First-principles data

Fe3Co2Pt(10-10) (#164), 7.0 Å thick film by PBEsol => magnetic moment 2.1 μB per atom